Q: What does r2SCAN give for cleavage fracture along a (110) sheet of H_i defects in InP [F-43m] (2.03 H per nm² or 1 per 2 primitive cells of the plane, neutral cell, cut between atomic planes 2.09 Å apart, with In and P outermost on both sides, with H on the relaxed surface after cleaving)?
A: The QTAIM atomic charge q(H) is -0.45 e, the closest H-P contact is 1.416 angstrom, the H height above the topmost host atom is 0.65 angstrom and the local magnetic moment on H is 0.00 μB.